First-principles data

According to r2SCAN+rVV10, Si₂H₆ on suspended monolayer hexagonal BN (0.74 intact molecules per nm²) has a closest nonbonded contact between adsorbate Si and surface N of 3.55 Å, a largest adsorption-induced change in Si-Si bond length of 0.017 Å and a maximum adsorption-induced Si–H bond length change of 0.001 Å.